the interface between RuAl(110) and Y2O3(110) was studied in r2SCAN+rVV10 (remark: this method failed a lab check: a work of adhesion's change between two substrates), where its work of separation equals 1.36 J/m², its work of adhesion (at most twice the metal's surface energy) equals 1.36 J/m² and its contact angle equals 120 degrees.
Within r2SCAN+rVV10, SbI3 on HfSSe is found to have a binding energy of 11.2 meV/Å², a spacing of 3.60 Å and an interface dipole of -0.0797 eV.